DFT results

With r²SCAN, we obtain for the (01-12) surface of CW (P-6m2) (stepped WC-type slab (16.1 Å thick, 5.79 × 5.82 Å lateral cell), one of its two surfaces, W at 1.78 Å depth below the top atom) (remark: r2SCAN probably overstates the clean faces' magnetism) a partial charge from Bader analysis of 1.36 e and a d_min(W-C) of 2.103 Å.